DFT results

Crystal  Space group  Theory  Remark  Result
Be2CuGaS4  I-42m  MVS  -  harmonic average of the effective mass of holes over crystal directions 0.739 m₀
ordered Al0.75Ga0.25Se2  #1  r²SCAN+D3(BJ)  -  harmonic average of the effective mass of holes over crystal directions 1.960 m₀; highest Gamma-point phonon wavenumber of the calculated cell 452.7 cm⁻¹; GaSe2–AlSe2 mixing energy (P-1 endmembers as reference) 1.131 meV/atom
Ba4Pd4TeSe3  Imm2  hybrid DFT (HSE06)  -  harmonic average of the effective mass of holes over crystal directions 0.153 m₀; BaPdTe–BaPdSe mixing energy (P63/mmc endmembers as reference) 7.524 meV/atom
HfZrTiS6  Cm  DFT (LDA)  -  harmonic average of the effective mass of holes over crystal directions 0.651 m₀
RaAl2Br6  R3  HSE06+D3(BJ)  doubtful  harmonic average of the effective mass of holes over crystal directions 1.982 m₀
InAlBAs3  Cm  DFT (LDA)  -  harmonic average of the effective mass of holes over crystal directions 0.108 m₀
TlTeH  P-1  TASK  doubtful: the gap is so narrow that the bands may be inverted  harmonic average of the effective mass of holes over crystal directions 1.419 m₀
Ba2HfSe4  #139  DFT-PBEsol  -  harmonic average of the effective mass of holes over crystal directions 0.690 m₀; Hill-averaged shear modulus G_H 25.71 GPa; Young's modulus E in the Hill approximation 66.53 GPa; elastic stiffness c11 113.8 GPa; elastic stiffness c12 21.92 GPa